First-principles data

At the LAK on r2SCAN geometries level, a Zn atom (bonded to 4 O; 3.16 Å from the defect) at interstitial H (charge -1; as H on metal; nearest metals Zn at 1.6 Å, Zn at 1.6 Å, Zn at 2.8 Å, Zn at 2.9 Å and Zn at 3.2 Å) in amorphous gallium-zinc oxide (1:5 Ga:Zn) (remark: such values missed their lab check; a learned potential made the glass; usually not the lowest form at this charge; includes a lasting rearrangement of the glass; the sign means little, as η is near 1) shows a quadrupole coupling C_Q of ⁶⁷Zn of -15.2 MHz.